Calculated properties

ordered Si$_{0.5}$Ge$_{0.5}$ [Cm, no. 8]
functional: GGA-PBEsol
remark: doubtful: the gap is so narrow that the bands may be inverted
conduction-band effective mass: 0.24 m_e

CsKGe$_{2}$As$_{2}$ [P3m1, no. 156]
functional: r²SCAN
remark: doubtful
conduction-band effective mass: 0.18 m_e

CdPb$_{4}$S$_{4}$Se [R3m, no. 160], ε_[11$\bar{2}$0] = +1.5%, uniaxial
functional: GGA-PBEsol
conduction-band effective mass: 0.14 m_e

MgZn6Se5Te2 [R3m], +0.8% biaxial strain in the (0001) plane
functional: GGA-PBEsol
remark: doubtful: the gap is so narrow that the bands may be inverted
conduction-band effective mass: 0.08 m_e

CsNaO$_{8}$BrCl [R3m, no. 160]
functional: GGA-PBEsol
conduction-band effective mass: 0.98 m_e

Cs2US4 [I4/mmm]
functional: GGA-PBEsol
conduction-band effective mass: 0.87 m_e

C$_{10}$H$_{6}$O$_{6}$ [C2/c, no. 15]
functional: SOGGA11
conduction-band effective mass: 4.26 m_e

PbS2 [P63mc]
functional: HSE12s
conduction-band effective mass: 0.31 m_e

Ag$_{2}$ZnSiSSe$_{3}$ [Cc, no. 9]
functional: r²SCAN
conduction-band effective mass: 0.15 m_e

SrGeOSe$_{2}$ [P2$_{1}$2$_{1}$2$_{1}$, no. 19]
functional: r²SCAN
conduction-band effective mass: 0.36 m_e

C$_{4}$H$_{12}$F$_{4}$O$_{2}$Te$_{2}$Sn$_{2}$ [P$\bar{1}$, no. 2]
functional: vdW-DF3-opt1
conduction-band effective mass: 0.93 m_e

CS$_{14}$ [R$\bar{3}$m, no. 166], external pressure of 1.5 GPa
functional: mBEEF
remark: doubtful
conduction-band effective mass: 1.54 m_e